Simulation summary

| Compound | Space group | Case | Functional | Remark | Result |
|---|---|---|---|---|---|
| orthorhombic magnesium silicon nitride | Pna2<sub>1</sub>, No. 33 | V<sub>N</sub><sup>×</sup> (site 2 of 2), calculated in a cell of 32 atoms | DFT-PBE | - | total magnetic moment per cell 1 μB; maximum atom-resolved spin moment 0.281 μB |
| NiO | Fm-3m | (001) surface, 6.3 Å film | DFT-PBE | not the ground state | average DOS within approximately ±0.2 eV of the Fermi level 0.832 states/eV per atom; spin polarisation near the Fermi level -13.90 %; maximum atom-resolved spin moment 1.331 μB |
| NbMn | - | (010) film, about 11 Å thick ({110} on the underlying cubic axes) | DFT (LDA) | - | average DOS within approximately ±0.2 eV of the Fermi level 1.156 states/eV per atom; spin polarisation near the Fermi level 13.80 %; maximum atom-resolved spin moment 1.679 μB |
| C1 N4 Nb2 Ti3 | Cm, No. 8 | V<sub>Nb</sub><sup>×</sup> (next to 2 C and 4 N), supercell size: 30 atoms, reference: pure elements | DFT-PBEsol | - | E<sub>f</sub> 2.77 eV |
| NiSe | R3m | (11-20) surface, 9.8 Å film | DFT-PBEsol | - | work function Φ 5.00 eV |
| Bi1 O6 Sb1 Sr1 | P312, No. 149 | - | WC | - | isotropic shear modulus μ (Hill approximation) 39.22 GPa; E<sub>VRH</sub> 102.5 GPa; Γ-point frequency of the computational cell's topmost phonon branch 598.0 cm^-1; ν<sub>H</sub> 0.307; longitudinal sound speed in the polycrystalline material 4.808 km/s; transverse elastic wave velocity in the polycrystal 2.537 km/s |
| cobalt aluminide | - | slab cut parallel to the (110) plane, t ≈ 8 Å, outermost Al atoms replaced with Pt | DFT-PBEsol | - | work function Φ 5.01 eV |
| TiMoS3Se | P3m1 | - | PBE+D3(BJ) | - | unit cell dimension a 3.255 Å; lattice constant c 11.94 Å |